Computed values

| Compound | Space group | System | Method | Result |
|---|---|---|---|---|
| CdSSe4 | Pmn2_1, No. 31 | -0.8% strain applied along the [100] axis | r2SCAN+D3(BJ) | unit cell dimension a 7.573 Å; b-axis lattice constant 7.162 Å; unit-cell parameter c 7.019 Å; ρ_calc 4.016 g/cm³; average nearest-neighbour interatomic distance 2.348 Å; smallest first-neighbour distance of selenium 2.135 Å |
| Hf5S2Se8 | P-3m1 | +1.5% biaxial strain in the (0001) plane | PBE+D3(BJ) | unit cell dimension a 3.749 Å; unit-cell parameter c 29.89 Å; ρ_calc 7.250 g/cm³; average nearest-neighbour interatomic distance 2.643 Å; smallest first-neighbour distance of sulfur 2.554 Å; longest S–neighbour distance in the first coordination sphere 2.554 Å |
| La2FeSiO6 | P-1, No. 2 | - | PBE+U | unit cell dimension a 5.390 Å; b-axis lattice constant 5.439 Å; unit-cell parameter c 5.459 Å |
| Mg3MnO4 | Pm-3m | - | GGA-PBEsol | unit cell dimension a 4.262 Å; ρ_calc 4.114 g/cm³; average nearest-neighbour interatomic distance 2.131 Å |